Q: What does DD-PBE0 on HSE06 geometries give for a S–Sb defect pair (S_{Si}–Sb_{Si}) in diamond cubic Si (space group Fd-3m) (charge 0, spin 1/2, about C3v symmetry, nucleus: S with 3 Si at 2.31 Å, part of the defect, 2.31 Å from the atom with the most spin) (remark: the cell is far too small for this state; the isotropic part lacks core polarization)?
A: The isotropic ³³S hyperfine constant is 123 MHz and the anisotropic ³³S hyperfine parameter b (A∥ = a + 2b) is 2.26 MHz.

Q: What does DFT-HSE06 give for a S–Si defect pair (S_{C}–Si_{C}) in C (space group Fd-3m) (charge -1, spin 1/2, about Cs symmetry, nucleus: S with 3 C at 1.72 to 1.97 Å and 1 Si at 1.93 Å, part of the defect, 1.97 Å from the atom with the most spin) (remark: the isotropic part lacks core polarization)?
A: The isotropic ³³S hyperfine constant is 154 MHz and the anisotropic ³³S hyperfine parameter b (A∥ = a + 2b) is 24.3 MHz.

Q: What does DD-PBE0 on HSE06 geometries give for S at the Si position in zinc blende SiGe (an ordered alloy, charge +1, spin 1/2, about Td symmetry, nucleus: S with 4 Ge at 2.51 Å, part of the defect, 2.51 Å from the atom with the most spin) (remark: the isotropic part lacks core polarization)?
A: The isotropic ³³S hyperfine constant is 344 MHz and the anisotropic ³³S hyperfine parameter b (A∥ = a + 2b) is 0.00 MHz.

Q: What does DFT-HSE06 give for a Ga–S defect pair (Ga_{As}–S_{As}) in cubic GaAs (charge +1, spin 1, about Cs symmetry, nucleus: S with 4 Ga at 2.44 to 2.50 Å, part of the defect, 4.03 Å from the atom with the most spin) (remark: the ground state is unsure; the isotropic part lacks core polarization)?
A: The isotropic ³³S hyperfine constant is -0.85 MHz and the anisotropic ³³S hyperfine parameter b (A∥ = a + 2b) is 0.20 MHz.

Task: estimate the DFT-HSE06 result for a Li–S defect pair (Li_{Al}–S_{N}) in wurtzite AlN (space group P6_3mc) (charge +1, spin 1, about Cs symmetry, nucleus: S with 3 Al at 2.22 to 2.25 Å and 1 Li at 2.27 Å, part of the defect, 3.03 Å from the atom with the most spin) (remark: the isotropic part lacks core polarization).
Answer: isotropic ³³S hyperfine constant 26.2 MHz and anisotropic ³³S hyperfine parameter b (A∥ = a + 2b) 4.60 MHz

Q: What does PBEsol on HSE06 geometries give for a S–Sc defect pair (S_{O}–Sc_{Hf}) in m-HfO2 (charge 0, spin 1/2, on the O site with 3 Hf at a mean 2.08 Å, about C1 symmetry, nucleus: S with 2 O at 2.35 to 2.62 Å, 1 Sc at 2.41 Å and 3 Hf at 2.44 to 2.85 Å, part of the defect and with the most spin) (remark: this charge is never the stable one; the isotropic part lacks core polarization)?
A: The isotropic ³³S hyperfine constant is 32.0 MHz and the anisotropic ³³S hyperfine parameter b (A∥ = a + 2b) is 52.0 MHz.

Q: What does r2SCAN on HSE06 geometries give for a S–Zr defect pair (S_{O}–Zr_{Si}) in alpha-quartz SiO2 (charge +3, spin 1/2, about C1 symmetry, nucleus: S with 1 O at 1.58 Å and 1 Si at 2.34 Å, part of the defect and with the most spin) (remark: the isotropic part lacks core polarization)?
A: The isotropic ³³S hyperfine constant is 73.0 MHz and the anisotropic ³³S hyperfine parameter b (A∥ = a + 2b) is 78.4 MHz.